DFT results

With HSE06 on r²SCAN geometries, we obtain for an In atom (bonded to 5 O at 2.06 to 2.25 Å) in amorphous InGaZnO4 of low density (5.53 g/cm³) (defect-free, quenched sample 1) (remark: such values missed their lab check, which had only other elements; a learned potential made the glass) a quadrupole coupling C_Q of ¹¹⁵In of 289 MHz.